{"formula": "BiNbO4", "sg": "I41/a", "xc": "r2SCAN", "remark": "doubtful: two programs disagree under PBEsol", "heat of formation [eV atom⁻¹]": -2.33}
{"formula": "ZrW3S5Te3", "sg": "P3m1", "xc": "HSE06+D3(BJ)", "remark": "doubtful: it includes the strain energy of another functional's geometry", "heat of formation [eV atom⁻¹]": -0.72}
{"formula": "PtSbSe", "sg": "#198", "xc": "LDA", "heat of formation [eV atom⁻¹]": -0.39}
{"formula": "MnFe2Cd", "sg": "P4/mmm", "xc": "PET-OMat-S (machine-learned potential)", "heat of formation [eV atom⁻¹]": 0.35}
{"formula": "Ta4V5", "sg": "#164", "xc": "PBEsol", "heat of formation [eV atom⁻¹]": 0.04}
{"formula": "Nb2Pt3", "sg": "I4/mmm", "xc": "BEEF-vdW", "heat of formation [eV atom⁻¹]": -0.59}
{"formula": "MgY2Ag", "sg": "#225", "xc": "PET-OMat-S (machine-learned potential)", "heat of formation [eV atom⁻¹]": -0.18}
{"formula": "Ni2Ag2Cu3Al3", "sg": "#8", "xc": "PET-OMat-S (machine-learned potential)", "heat of formation [eV atom⁻¹]": -0.12}